First-principles data

| Crystal | Space group | Functional | Result |
|---|---|---|---|
| InNb4Ta | C2/m | r²SCAN | shortest Nb–Nb bond length 2.78 Å; closest Ta–Nb contact distance 2.85 Å; closest Nb–In contact distance 2.94 Å |
| Bi4Pt4Ti3 | I-42m | r²SCAN | closest Ti–Pt contact distance 2.60 Å; closest Pt–Bi contact distance 2.71 Å |
| Ga4RhBa | Pmma | r²SCAN | unscreened Drude plasma energy 3.92 eV; smallest principal value of unscreened ħω_p 3.24 eV; lowest volume plasmon energy E_p 12.68 eV; opaque-surface solar absorptance α_sol 44 %; visible transmittance T_vis at a film thickness of 10 nm 24 %; width of the energy range where the principal components of Re ε differ in sign 0.00 eV |
| HgLiNa2F6 | P1 | r²SCAN | average Bader charge of Na 0.91 e; average Bader charge of Li 0.92 e; average Bader charge of Hg 1.57 e; average Bader charge of F -0.72 e |
| Ir5La | P6/mmm | r²SCAN | electronic density of states at the Fermi level N(E_F) 1.24 per eV per atom |
| PdAg2BaF6 | C2/m | r²SCAN | calculated bandgap energy 1.51 eV |
| Ti6Nb2Bi | P21/m | r²SCAN | DOS at the Fermi level (SOC included) 0.89 per eV per atom |
| C2H6NO4RbS2 | P21/c | r²SCAN+rVV10 | principal component of the electric field gradient at the rubidium site 1.84 ×10²¹ V/m²; EFG asymmetry (Rb) 0.39; absolute value of eQV_zz/h at the rubidium nucleus 5.95 MHz; highest NQR transition frequency for Rb 3.05 MHz; principal component of the electric field gradient at the nitrogen site 8.48 ×10²¹ V/m²; EFG asymmetry (N) 0.74 |
| Ni10MgSc | Pmmm | r²SCAN | Drude plasma energy ħΩ_p 4.33 eV; Fermi-surface rms average of v_F 3.36 ×10⁵ m/s; ρ_0λ product 10.3 ×10⁻¹⁶ Ω m²; ω_p,min 4.05 eV; largest principal value of ω_p 4.59 eV; ρλ product along the best axis 8.34 ×10⁻¹⁶ Ω m² |
| Ag2AsHSe4 | P1 | HSE06 | calculated bandgap energy 1.39 eV |
| Zn2Ru2YB | P4/mmm | r²SCAN | interband contribution to ε_2 at 0.5 eV 55; interband contribution to ε_2 at 0.75 eV 40; interband contribution to ε_2 at 1 eV 24; interband contribution to ε_2 at 1.25 eV 15; interband contribution to ε_2 at 1.5 eV 11; interband contribution to ε_2 at 2 eV 16 |
| Ca2AgGa7 | P-4m2 | r²SCAN | mass density 5.67 g cm⁻³ |
| Sn4Au3IrBa2 | P-4m2 | r²SCAN | occupation n_5p per Ba atom 6.0; E_F-referenced center of mass of the occupied Ba 5p partial DOS -13.70 eV; occupation n_5d per Ir atom 8.4; E_F-referenced center of mass of the occupied Ir 5d partial DOS -2.11 eV; occupation n_5d per Au atom 9.7; E_F-referenced center of mass of the occupied Au 5d partial DOS -5.04 eV |
| TlUCl6 | C2/m | r²SCAN+rVV10 | effective mass of electrons along the crystallographic a axis 2.6 m_0; effective electron mass in the b direction 30 m_0 |
| Cs2MgPo2 | Ibam | r²SCAN+rVV10 | splitting of the top two valence bands 0.14 eV |
| Pt2Pd2Ni | I4/mmm | HSE06 | calculated bandgap energy 0.00 eV |